Computed values

Within optB88-vdW, the Sr-Mg-Au-Al compound SrMg<sub>2</sub>Au<sub>2</sub>Al<sub>2</sub> (R-3m, rhombohedral) is found to have a DOS within ~0.2 eV of E<sub>F</sub> of 0.521 states/eV per atom.